DFT results

compound, symmetry, case, functional, remark, result
phosphosilicate glass (PSG) with P:Si = 1:8 (Si₃₂P₄O₇₄ model), -, "one H2O molecule, at the minimum-energy site of one simulation cell, centre 2.42 Å from the closest atom of the guest-free glass, closest contact H···O = 1.67 Å", rev-vdW-DF2 on r2SCAN+rVV10 geometries, not checked against measurements; the glass is a bond-switching model, "E_sol (vs. free gas, < 0 if bound) -0.48 eV"
W, Im-3m, Ti on W's site, RPBE on r2SCAN geometries, not checked against measurements, E_sol(Ti) vs. bulk Ti -0.75 eV
an extra Mo atom in organosilicate glass (SiCOH) with one methyl group to each Si, -, "charge 0, mean over cells' lowest sites", DD-PBE0 on r2SCAN geometries, not checked against measurements; the glass is a bond-switching model, E_sol vs. isolated Mo atom -0.55 eV
hexagonal Zr, P6₃/mmc, "Oᵢ, most favorable site, O 6-fold coordinated to Zr, μ_O referenced to H₂O consumed and H₂ formed", PBEsol on rescaled r2SCAN geometries, the same calculation in r2SCAN missed its lab check on heats of solution, energy of solution ΔE_sol (ZPE not included) -3.13 eV; solution energy including r2SCAN zero-point energy -3.36 eV
interstitial Cu in amorphous Hf₂Si₂O₅N₂, -, "in charge state +1, E_F = (E_VBM + E_CBM)/2, averaged over the most favourable site per cell", r2SCAN+rVV10 on r2SCAN geometries, not checked against measurements; a learned potential made the glass, incorporation energy with respect to bulk Cu 0.92 eV; E_sol vs. isolated Cu atom -3.22 eV
amorphous HfAl₂O₅ network, -, "one He atom, at the minimum-energy site of one simulation cell, centre 2.24 Å from the closest atom of the guest-free glass, closest contact He···O = 2.31 Å", PBE0-D3(BJ) on r2SCAN+rVV10 geometries, not checked against measurements; a learned potential made the glass, "E_sol (vs. free gas, < 0 if bound) 0.35 eV"
tetragonal Nb₄N₃, I4/mmm, "Cu_{Nb}, lowest of the nonequivalent sites, elemental-reference or zero-vacancy-energy bounds for the rich limits, equilibrium with other compounds disregarded", RPBE on r2SCAN geometries, not checked against measurements, heat of solution of bulk copper at the Nb-rich limit 2.16 eV; heat of solution of bulk copper at the N-rich limit 0.79 eV
amorphous HfO₂ network, -, "one He atom, at the minimum-energy site of one simulation cell, centre 2.35 Å from the closest atom of the guest-free glass, closest contact He···O = 2.40 Å", r2SCAN on r2SCAN+rVV10 geometries, not checked against measurements; a learned potential made the glass, "E_sol (vs. free gas, < 0 if bound) 0.26 eV"